{"formula": "Ag₃Mn₃VS₈", "sg": "R-3m, No. 166", "xc": "r2SCAN meta-GGA", "average QTAIM charge of Ag [e]": 0.55, "average QTAIM charge of Mn [e]": 1.33, "average QTAIM charge of V [e]": 1.59, "average QTAIM charge of S [e]": -0.90}
{"formula": "CaMnBr₄", "sg": "C2/m, No. 12", "xc": "r2SCAN+U+rVV10", "average QTAIM charge of Ca [e]": 1.55, "average QTAIM charge of Mn [e]": 1.36, "average QTAIM charge of Br [e]": -0.73}
{"formula": "Mg₅NiAg₂", "sg": "Pbam, No. 55", "xc": "r2SCAN meta-GGA", "average QTAIM charge of Mg [e]": 1.46, "average QTAIM charge of Ni [e]": -2.65, "average QTAIM charge of Ag [e]": -2.34}
{"formula": "Ba6NiPt2", "sg": "C2/m", "xc": "r2SCAN+rVV10", "average QTAIM charge of Ba [e]": 0.83, "average QTAIM charge of Ni [e]": -1.48, "average QTAIM charge of Pt [e]": -1.75}
{"formula": "CsAu(SO₄)₂", "sg": "P2₁/c, No. 14", "xc": "r2SCAN meta-GGA", "average QTAIM charge of Cs [e]": 0.94, "average QTAIM charge of Au [e]": 1.34, "average QTAIM charge of S [e]": 4.00, "average QTAIM charge of O [e]": -1.29}
{"formula": "C₁₂H₁₇NS₂", "sg": "P2₁, No. 4", "xc": "r2SCAN+rVV10", "average QTAIM charge of C [e]": 0.01, "average QTAIM charge of H [e]": 0.07, "average QTAIM charge of N [e]": -1.13, "average QTAIM charge of S [e]": -0.06}
{"formula": "cadmium manganite", "sg": "I4₁/amd, No. 141", "xc": "r2SCAN+U", "average QTAIM charge of Cd [e]": 1.29, "average QTAIM charge of Mn [e]": 1.81, "average QTAIM charge of O [e]": -1.23}
{"formula": "Hf₃N", "sg": "P6₃22, No. 182", "xc": "r2SCAN meta-GGA", "average QTAIM charge of Hf [e]": 0.67, "average QTAIM charge of N [e]": -2.02}
{"formula": "SrCPH₆I₃", "sg": "Pm, No. 6", "xc": "r2SCAN meta-GGA", "average QTAIM charge of Sr [e]": 1.56, "average QTAIM charge of C [e]": -0.78, "average QTAIM charge of P [e]": 2.68, "average QTAIM charge of H [e]": -0.19, "average QTAIM charge of I [e]": -0.77}
{"formula": "K2Zr7Cl18", "sg": "P-1", "xc": "r2SCAN+rVV10", "average QTAIM charge of K [e]": 0.91, "average QTAIM charge of Zr [e]": 1.57, "average QTAIM charge of Cl [e]": -0.71}
{"formula": "ScMgIn", "sg": "P63/mmc", "xc": "r2SCAN meta-GGA", "average QTAIM charge of Sc [e]": 1.32, "average QTAIM charge of Mg [e]": 1.40, "average QTAIM charge of In [e]": -2.71}
{"formula": "Sr₂Rh₃Zn", "sg": "R-3m, No. 166", "xc": "r2SCAN meta-GGA", "average QTAIM charge of Sr [e]": 1.26, "average QTAIM charge of Rh [e]": -0.85, "average QTAIM charge of Zn [e]": 0.03}